Simulation summary

amorphous InGaZnO4, O atom (neighbours Zn at 1.95 Å (which has 5 O), In at 2.07 Å (5 O), In at 2.08 Å (6 O)), defect-free, quenched sample 7, 1 eV broadening, energy scale calibrated to ZnO's measured peak by LAK with a full core hole on r2SCAN geometries (remark: not checked against measurements; a learned potential made the glass) => absolute height of the 1st of 5 peaks in the oxygen K-edge absorption spectrum 0.76 Mb, O K-edge XAS peak cross-section (peak 2 of 5) 0.74 Mb, O K-edge XANES peak cross-section (peak 3 of 5) 0.69 Mb, absolute height of the 4th of 5 oxygen K-edge XAS peaks 0.57 Mb, absolute height of the 5th of 5 oxygen K-edge XAS peaks 0.36 Mb